Computed values

Task: estimate the WC result for Si₂CSn [Fmm2].
Answer: ΔHf 0.40 eV/atom

Q: What does r2SCAN give for Gd₃GaC [Pm-3m]?
A: The ΔHf is -0.48 eV/atom.

Q: What does RPA@r²SCAN give for SnSiO₄ [Cmmm]?
A: The ΔHf is -2.30 eV/atom.

Q: What does r2SCAN give for TiNbSnC [P6₃mc] (in the TiNbGaC lattice)?
A: The ab-plane electron-phonon resistivity at 300 K is 13.18 uOhm cm, the c-axis electron-phonon resistivity at 300 K is 41.56 uOhm cm, the electron-phonon mass enhancement parameter λ is 0.399 and the mean free path le of conduction electrons at 300 K is 8.715 nm.

Task: estimate the PET-OMat-S (machine-learned potential) result for FeAlGe [P4/nmm] ([110], [001] shear strain component = +6.75%).
Answer: total energy per atom referenced to zero strain 12.24 meV per atom and shear stress component 4.091 GPa

Task: estimate the HISS result for Co₂AlSi [Fm-3m].
Answer: single-crystal elastic constant C44 129.0 GPa, highest spin moment of any atom 0.970 μ_B, Poisson's ratio (Voigt–Reuss–Hill average) 0.264, vL (polycrystal) 7.418 km/s, polycrystalline transverse sound velocity 4.199 km/s and θD from the mean sound velocity 631.8 K

Q: What does MACE-MPA-0 (machine-learned potential) give for Sr₃ZnAl₃Si₂ [P-62m]?
A: The ΔHf is -0.27 eV/atom.

Task: estimate the PBEsol result for CaMg₂AsBi [P3m1].
Answer: compression modulus 45 GPa

Q: What does r2SCAN give for rock-salt InSe (under biaxial strain of +2.25% in the (001) plane)?
A: The theoretical energy band gap is 0.00 eV.
When unstrained InSe (phase not stated) is measured, the band gap is 1.2 eV.

Task: estimate the PBEsol result for MgSnF₆ [P312] (remark: doubtful).
Answer: hole eff. mass (directional harmonic avg.) 3.963 m_e

Task: estimate the HSE06 result for PtNi₇ [Fm-3m] (remark: doubtful).
Answer: ΔHf -0.23 eV/atom

Q: What does r2SCAN give for V₅Fe [Cmmm]?
A: The lowest zone-centre optic mode frequency (negative when imaginary) is 217.7 cm^-1.